WOCl₄_ads + H_ads → WOCl₃_ads + HCl_ads on the Si-terminated tetragonal WSi₂(112) surface pre-covered by 7.2 hydrogen atoms per square nanometre, simulation cell of 1.24 nm² in the surface plane; rev-vdW-DF2 (remark: the barrier may be too high, as the path starts above the reactants' lowest state; the layer rearranges into a higher form than its reference, and a lower one may exist; the barrier may be too low, as DFT didn't follow the whole path; DFT didn't follow the whole path; further bonds break past the saddle); W-Cl separation at the saddle point for the dissociating bond: 2.59 angstrom; chlorine-hydrogen distance in the activated complex (bond being formed): 1.51 angstrom; ν_imag of the transition state (magnitude, slab frozen): 302 1/cm; net adsorbate charge at the transition state from Bader analysis: -0.76 e; ΔZPE‡ (forward): -0.12 eV